DFT results

formula  functional  remark  breaking C–C bond length in the transition state [Å]  magnitude of the imaginary frequency at the transition state in the rigid-slab approximation [cm^-1]  net adsorbate charge at the transition state from Bader analysis [e]  ZPE difference between transition state and initial state [eV]
reaction cyclo[CCCHCHCH]* → CCHCHCHC* on Al-terminated D023-ZrAl3(110)  rev-vdW-DF2  -  2.25  281  -2.69  -0.05
CHCHCCHCHCHCO* → CHCHCHCCHCH* + CO* on Rh(100)  rev-vdW-DF2  -  1.75  383  -0.76  -0.05
reaction C2* → 2 C* on Al/Cu-terminated θ-CuAl2(101)  rev-vdW-DF2  the surface itself rearranges  2.15  118  -4.21  -0.05
CHCCHCHCCH2C* → CHCCHCHC* + CH2C* on Ir(100)  rev-vdW-DF2  -  2.50  232  -0.87  -0.12
bond-breaking step CHCHCCC* → CHCHC* + C2* on η2-CuAl(001) (b < c < a) terminated in Al/Cu  rev-vdW-DF2  the surface itself rearranges  1.95  450  -3.79  -0.08
the reaction CCHCHCHCC* → CHCHCHC* + C2* on Si-terminated TiSi(210) (axes b < c < a)  rev-vdW-DF2  a much lower path may exist  1.98  232  -3.82  -0.11